First-principles data

Formula & Case & Functional & Remark & Proportion of sites with equilibrium charge state 0 [%] & Proportion of sites with equilibrium charge state +2 [%] \\
\hline
an O vacancy in amorphous InGaZnO4 of low density (4.75 g/cm³) & 30 sampled sites that can trap electrons, Fermi level at the conduction band minimum & HSE06 & a learned potential made the glass; not checked against measurements & 87 & 13 \\